Calculated properties

Formula, Symmetry, System, Method, a [Å], c lattice constant [Å], Density [g/cm^3], Average nearest-neighbor distance [Å], Shortest N–neighbor distance in the first coordination shell [Å], Longest N–neighbour distance in the first coordination sphere [Å], lab value
ε-NNb, "P6₃/mmc, hexagonal", at 3 GPa, r2SCAN meta-GGA, 2.970, 11.23, 8.282, 2.207, 2.198, 2.234, "NNb (δ, cubic, Fm-3m) at ambient pressure: density = 8.3 g/cm³; NNb (ε (NNb I), hexagonal, P63/mmc) at ambient pressure: a = 2.952, c = 11.25 Å (X-ray powder diffraction)"